Simulation summary

Within PET-OMat-S (machine-learned potential), neutral Ti on the Co site in CoSnTi (space group P63/mmc) (vs. pure elements, 36 atoms/cell) is found to have a formation enthalpy of 0.66 eV.